Simulation summary

Within r2SCAN, monoclinic Mg3Zr2NbN6 (C2/m, #12) is found to have an elastic constant C46 of 35.1 GPa.
monoclinic Fe7Co (P2/m, #10) was studied in r2SCAN, where its elastic constant C46 equals -37.2 GPa.
monoclinic BaV3O8 (P2_1/m, #11) was studied in r2SCAN+U, where its elastic constant C44 equals 16.0 GPa, its elastic constant C55 equals 25.2 GPa, its elastic constant C66 equals 52.2 GPa, its elastic constant C15 equals 5.0 GPa, its elastic constant C25 equals -1.7 GPa and its elastic constant C35 equals 3.8 GPa.
NaAu2 (Fd-3m) was studied in r2SCAN, where its elastic constant C11 equals 112 GPa, its elastic constant C12 equals 69.8 GPa and its elastic constant C44 equals 39.6 GPa.
Within r2SCAN+rVV10, hexagonal SrPdSb (P6_3/mmc, #194) is found to have an elastic constant C11 of 123 GPa, an elastic constant C12 of 84.6 GPa, an elastic constant C13 of 33.2 GPa, an elastic constant C33 of 67.6 GPa and an elastic constant C44 of 26.1 GPa.
monoclinic InTa3O9 (P2_1/m, #11) was studied in r2SCAN, where its elastic constant C11 equals 253 GPa, its elastic constant C12 equals 54.0 GPa, its elastic constant C13 equals 85.9 GPa, its elastic constant C22 equals 408 GPa, its elastic constant C23 equals 15.4 GPa and its elastic constant C33 equals 212 GPa.
Within r2SCAN, Ir3PdSi4 (Pm) is found to have an elastic constant C11 of 444 GPa, an elastic constant C12 of 126 GPa, an elastic constant C13 of 126 GPa, an elastic constant C22 of 262 GPa, an elastic constant C23 of 177 GPa and an elastic constant C33 of 365 GPa.
monoclinic YHf2Zr3N6 (C2/m, #12) was studied in r2SCAN, where its elastic constant C46 equals -15.9 GPa.
orthorhombic BiSc2MoO8 (Cmmm, #65) was studied in r2SCAN, where its elastic constant C11 equals 396 GPa, its elastic constant C12 equals 18.3 GPa, its elastic constant C13 equals 130 GPa, its elastic constant C22 equals 308 GPa, its elastic constant C23 equals 109 GPa and its elastic constant C33 equals 351 GPa.
hexagonal LaAl3Ge2 (P6_3/mmc, #194) was studied in r2SCAN, where its elastic constant C11 equals 113 GPa, its elastic constant C12 equals 77.5 GPa, its elastic constant C13 equals 32.0 GPa, its elastic constant C33 equals 153 GPa and its elastic constant C44 equals 44.6 GPa.
Within r2SCAN, monoclinic Na2Cd2TeO6 (C2/m, #12) is found to have an elastic constant C46 of -6.3 GPa.
Within r2SCAN, rhombohedral Mg4Ag3Bi (R-3m, #166) is found to have an elastic constant C11 of 103 GPa, an elastic constant C12 of 45.2 GPa, an elastic constant C13 of 31.2 GPa, an elastic constant C33 of 75.3 GPa, an elastic constant C44 of 13.3 GPa and an elastic constant C14 of -11.3 GPa.
Within r2SCAN, orthorhombic Y3MgRhIr2Sn2 (Amm2, #38) is found to have an elastic constant C11 of 131 GPa, an elastic constant C12 of 109 GPa, an elastic constant C13 of 93.9 GPa, an elastic constant C22 of 144 GPa, an elastic constant C23 of 83.6 GPa and an elastic constant C33 of 157 GPa.
triclinic C10H11ClN2O2S (P-1, #2) was studied in r2SCAN+rVV10, where its elastic constant C44 equals 9.6 GPa, its elastic constant C55 equals 3.9 GPa, its elastic constant C66 equals 5.3 GPa, its elastic constant C14 equals 0.5 GPa, its elastic constant C15 equals -0.1 GPa and its elastic constant C16 equals 0.9 GPa.
Within r2SCAN, tetragonal Ni12SiSb3 (P4/mmm, #123) is found to have an elastic constant C11 of 284 GPa, an elastic constant C12 of 152 GPa, an elastic constant C13 of 156 GPa, an elastic constant C33 of 279 GPa, an elastic constant C44 of 82.5 GPa and an elastic constant C66 of 86.7 GPa.
Within r2SCAN, rhombohedral LaPdAuIn (R3m, #160) is found to have an elastic constant C11 of 128 GPa, an elastic constant C12 of 80.7 GPa, an elastic constant C13 of 58.7 GPa, an elastic constant C33 of 87.1 GPa, an elastic constant C44 of 29.0 GPa and an elastic constant C14 of -2.9 GPa.
monoclinic CaLaPtGe2 (C2/m, #12) was studied in r2SCAN, where its elastic constant C11 equals 104 GPa, its elastic constant C12 equals 55.4 GPa, its elastic constant C13 equals 45.4 GPa, its elastic constant C22 equals 135 GPa, its elastic constant C23 equals 64.3 GPa and its elastic constant C33 equals 121 GPa.
triclinic CuRuO3F (P-1, #2) was studied in r2SCAN, where its elastic constant C24 equals 24.0 GPa, its elastic constant C25 equals -9.4 GPa, its elastic constant C26 equals -50.9 GPa, its elastic constant C34 equals 42.0 GPa, its elastic constant C35 equals 23.0 GPa and its elastic constant C36 equals -2.8 GPa.
Within r2SCAN, Ti5VGa2 (P-4m2) is found to have an elastic constant C11 of 214 GPa, an elastic constant C12 of 73.9 GPa, an elastic constant C13 of 69.7 GPa, an elastic constant C33 of 225 GPa, an elastic constant C44 of 58.0 GPa and an elastic constant C66 of 65.6 GPa.
Within r2SCAN+rVV10, triclinic C14H12MnNO3 (P-1, #2) is found to have an elastic constant C11 of 20.8 GPa, an elastic constant C12 of 7.3 GPa, an elastic constant C13 of 8.9 GPa, an elastic constant C22 of 21.3 GPa, an elastic constant C23 of 9.1 GPa and an elastic constant C33 of 17.4 GPa.
V5W2Cr2 (P-1) was studied in r2SCAN, where its elastic constant C24 equals -4.0 GPa, its elastic constant C25 equals -22.4 GPa, its elastic constant C26 equals 3.2 GPa, its elastic constant C34 equals -1.7 GPa, its elastic constant C35 equals 18.7 GPa and its elastic constant C36 equals -4.8 GPa.
Within r2SCAN, triclinic Li2Mg2Si4O11 (P-1, #2) is found to have an elastic constant C44 of 50.9 GPa, an elastic constant C55 of 64.6 GPa, an elastic constant C66 of 26.9 GPa, an elastic constant C14 of -18.1 GPa, an elastic constant C15 of 3.1 GPa and an elastic constant C16 of 9.5 GPa.
monoclinic VPd2Pt8 (C2/m, #12) was studied in r2SCAN, where its elastic constant C11 equals 349 GPa, its elastic constant C12 equals 208 GPa, its elastic constant C13 equals 166 GPa, its elastic constant C22 equals 322 GPa, its elastic constant C23 equals 211 GPa and its elastic constant C33 equals 346 GPa.
monoclinic Sr2PdHfO6 (P2_1/c, #14) was studied in r2SCAN, where its elastic constant C46 equals -3.6 GPa.